Computed values

Formula & Space group & System & Functional & Result \\
\hline
gamma-TiCu & P4/nmm & Mn substituting for Ti, 1 in 16 & r2SCAN & lattice constant a 3.098 Å; lattice constant c 5.849 Å; mean distance from the doped site to its 14 nearest neighbours 2.836 Å; change in volume per atom -0.471 % \\
Pd6AuAg & P4/mmm, #123 & substitutional Cu impurity at the Pd site (CuPd) (next to 4 Ag and 8 Pd), 1-in-24 replacement & r2SCAN & lattice constant a 3.937 Å; lattice constant c 7.944 Å; mean distance from the doped site to its 12 nearest neighbours 2.759 Å; change in volume per atom -0.585 % \\
chalcopyrite AgGaSe2 & I-42d, #122 & substitutional Zn impurity at the Ga site (ZnGa), 1-in-10 replacement & r2SCAN & lattice constant a 6.000 Å; lattice constant c 11.02 Å; mean distance from the doped site to its 4 nearest neighbours 2.442 Å; change in volume per atom -0.298 % \\
Nb3Ru & P4/mmm & Sc substituting for Nb (next to 8 Nb), 1 in 24 & r2SCAN & lattice constant a 4.562 Å; lattice constant c 3.222 Å; mean distance from the doped site to its 8 nearest neighbours 2.833 Å; change in volume per atom 0.361 % \\
Y4Sb3 & I-43d & Bi substituting for Sb, 1 in 12 & r2SCAN & lattice constant a 9.218 Å; mean distance from the doped site to its 8 nearest neighbours 3.233 Å; change in volume per atom 0.490 % \\
Rb6HgS4 & P6_3mc, #186 & substitutional P impurity at the S site (PS) (8-fold site), 1-in-16 replacement & r2SCAN & lattice constant a 10.42 Å; lattice constant c 8.011 Å; mean distance from the doped site to its nearest neighbour 2.508 Å; change in volume per atom 0.669 % \\
TaMoRu3Pt3 & P-6m2, #187 & substitutional Fe impurity at the Ru site (FeRu), 1-in-9 replacement & r2SCAN & lattice constant a 5.543 Å; lattice constant c 4.420 Å; mean distance from the doped site to its 12 nearest neighbours 2.745 Å; change in volume per atom -0.225 % \\
Mg3YNi8 & R3m, #160 & substitutional Ca impurity at the Mg site (CaMg) (next to 4 Mg and 12 Ni), 1-in-12 replacement & r2SCAN & lattice constant a 4.851 Å; lattice constant c 23.87 Å; mean distance from the doped site to its 16 nearest neighbours 2.906 Å; change in volume per atom 1.030 % \\
ordered ZnS0.25Se0.75 & Amm2, #38 & - & HSE06 & lattice constant a 3.983 Å; lattice constant b 7.967 Å; lattice constant c 11.26 Å \\
PtCu3 & Pm-3m & Ti substituting for Pt, 1 in 8 & r2SCAN & lattice constant a 3.685 Å; mean distance from the doped site to its 12 nearest neighbours 2.600 Å; change in volume per atom 0.180 % \\
V10Si6C & P-31m, #162 & - & r2SCAN & lattice constant a 7.098 Å; lattice constant c 4.794 Å \\
SrNiSi2 & R-3m, #166 & substitutional In impurity at the Si site (InSi), 1-in-16 replacement & r2SCAN & lattice constant a 3.936 Å; lattice constant c 17.30 Å; mean distance from the doped site to its 6 nearest neighbours 2.670 Å; change in volume per atom 2.137 % \\
Au5Ag3In6Sn2 & Pmm2, #25 & - & r2SCAN & lattice constant a 3.682 Å; lattice constant b 8.774 Å; lattice constant c 10.54 Å \\
Pb2SnSTe2 & I4/mmm, #139 & - & HSE06 & lattice constant a 6.344 Å; lattice constant b 6.344 Å; lattice constant c 18.80 Å; density 7.202 g/cm³; mean distance to the nearest neighbour 3.029 Å; mean distance from Te to its 6 nearest neighbours 3.200 Å \\
Sr2Cu3O5 & Cmmm, #65 & substitutional Ag impurity at the Cu site (AgCu) (site 1 of 2), 1-in-12 replacement & r2SCAN & lattice constant a 3.929 Å; lattice constant b 19.64 Å; lattice constant c 3.456 Å; mean distance from the doped site to its 4 nearest neighbours 2.148 Å; change in volume per atom 1.409 % \\
rhombohedral Sb & R-3m, #166 & substitutional Pt atom (PtSb), 1-in-32 replacement & r2SCAN & lattice constant a 4.283 Å; lattice constant c 11.54 Å; mean distance from the doped site to its 6 nearest neighbours 2.803 Å; change in volume per atom -3.232 % \\